Simulation summary

A neutral missing W atom (site 2 of 3) in monoclinic C6NbTa2W3 in Cm (24-atom cell) was studied in DFT (PBEsol), where its density of states within about 0.4 eV of the Fermi level equals 0.425 states/eV per atom.